{"compound": "Bi2Ti5Sn17O48", "space_group": "P1", "method": "r2SCANh", "V/N [Å³ per atom]": 12}
{"compound": "In3AlO6", "space_group": "R-3", "method": "hybrid DFT (HSE06)", "calculated E_gap [eV]": 3.3}
{"compound": "CsNb8Si2Te8", "space_group": "P4/m", "method": "r2SCAN+rVV10", "area-weighted mean surface energy from the Wulff construction [J m⁻²]": 0.24, "percentage of total facet area from the dominant form in the equilibrium morphology [%]": 65, "ECS flatness": 1, "crystal elongation from the Wulff construction": 7.13, "Wulff shape sphericity Ψ": 0.64, "formation energy of a 5-nanometer particle [eV atom⁻¹]": -0.725}
{"compound": "Na2CdGeS4", "space_group": "I-4", "method": "r2SCAN+rVV10", "mass density [g/cc]": 3.08, "decomposition energy (negative if stable) [meV atom⁻¹]": 20, "cohesive energy E_c [eV atom⁻¹]": 3.42}
{"compound": "La3P2N", "space_group": "Pnma", "method": "hybrid DFT (HSE06)", "magnetization M [μ_B/atom]": 0.0}
{"compound": "(101)-oriented LiLa2AgO4 surface", "space_group": "P4/mmm", "method": "DFT (r2SCAN)", "remark": "may be polar", "surface energy per unit area [J m⁻²]": 0.7}
{"compound": "Hf4SbN4Te", "space_group": "P2/m", "method": "DFT (r2SCAN)", "magnetization M [μ_B/atom]": 0.0}
{"compound": "CsZnScS3", "space_group": "Cmcm", "method": "hybrid DFT (HSE06)", "calculated E_gap [eV]": 3.2}
{"compound": "Be4TeO7", "space_group": "P63mc", "method": "hybrid DFT (HSE06)", "calculated E_gap [eV]": 4.7}
{"compound": "LiSr2Si3", "space_group": "Fddd", "method": "DFT (r2SCAN)", "formation enthalpy [eV atom⁻¹]": -0.5}
{"compound": "(110)-oriented zinc-blende aluminum phosphide surface", "method": "DFT (r2SCAN)", "adsorption energy of the undissociated H2 molecule with the r²SCAN meta-GGA [eV]": -0.08}
{"compound": "Tb5Ag2Sb", "space_group": "I4/mcm", "system": "(102) surface", "method": "r2SCAN+rVV10", "WF [eV]": 3.3}
{"compound": "MgZnO2", "space_group": "P3m1", "method": "the study of doping limits (r2SCAN, against HSE06's band edges)", "n-type pinning energy below the CBM [eV]": -1.18, "VBM-referenced Fermi energy at the hole-doping limit [eV]": 0.32, "minimum of the electron and hole doping limits [eV]": -1.18}
{"compound": "YCoSi2", "space_group": "P63/mmc", "method": "DFT (r2SCAN)", "bulk elastic modulus [GPa]": 135}
{"compound": "TiSn6O8", "space_group": "F-43m", "method": "hybrid DFT (HSE06)", "calculated minimum vertical gap between the valence and conduction bands [eV]": 2.57}
{"compound": "NaSrCaSiO4F", "space_group": "Fmmm", "method": "DFT (r2SCAN)", "mass density [g/cc]": 3.95, "decomposition energy (negative if stable) [meV atom⁻¹]": 0, "cohesive energy E_c [eV atom⁻¹]": 5.65}